When Mg-substituted m-phase Hf0.5Zr0.5O2 (P21/c) with a Mg cation fraction of 3.12% and a compensating O-vacancy fraction of 1.56% (coherent with the (111) plane of the polar phase at -1% biaxial strain, in its own most stable orientation, one SQS supercell (Zr16Hf15MgO63)) is calculated with r2SCAN+rVV10 (remark: not checked against measurements; the monoclinic phase is strongly distorted), the shortest edge of the pseudocubic cell is 5.055 Å, the middle edge of the pseudocubic cell is 5.163 Å and the longest edge of the pseudocubic cell is 5.359 Å.